Simulation summary

Zn substituting for Al in TiRhCuAl (space group F-43m) (1 in 8) was studied in SevenNet-0 (machine-learned potential), where its substitutional energy equals 0.63 eV.

C₃Ti₂W₂ (space group C2/m, No. 12) was studied in r2SCAN, where its average volume per atom equals 11.2 Å3/atom.

AgPtY (space group Cmcm, No. 63) was studied in PBEsol, where its K_0 equals 118 GPa.

Neutral antisite Ge on the Sn sublattice (Ge_Sn) (next to 1 Ge, 2 Si and 1 Sn) in Ge₆SiSn₅ (space group P1, No. 1) (24-atom host supercell) was studied in r2SCAN, where its DOS within ~0.4 eV of E_F equals 0.082 states/eV per atom.

Within HSE06, Sn substituting for Ge in GeSe2 (space group I-42d) (1 in 10) (remark: doubtful: it includes the strain energy of another functional's geometry) is found to have a substitutional energy of -0.15 eV.

Ba₃O₃S₂Si (space group R3m, No. 160) was studied in DD-r²SCANH, where its median ħω of optical transitions equals 9.684 eV.

Within PBE0, ClK is found to have a calculated energy gap of 7.37 eV. When ClK (Fm-3m) is measured, the band gap is 8.7 eV.

Ag substituting for Ni (9-fold site) in Mg3TiNi4 (space group P4/mmm) (1 in 16) was studied in MACE-MPA-0 (machine-learned potential), where its substitutional energy equals 0.84 eV.

Within HSE06, Rb2Li2Zn2Te3S (space group C2) is found to have an E_form of -1.04 eV per atom.

Within r²SCAN+D3(BJ), Hg4TeSO8 (space group P2) is found to have an average volume per atom of 17.8 Å3/atom.

Within HSE06, Hf substituting for Ti in NiAs-type TiSe (space group P63/mmc) (1 in 18) is found to have a DOS within ~0.4 eV of E_F of 0.402 states/eV per atom.

Cl₆LiPbRb (space group P312, No. 149) was studied in PET-MAD-S 1.6 (machine-learned potential), where its average volume per atom equals 31.3 Å3/atom.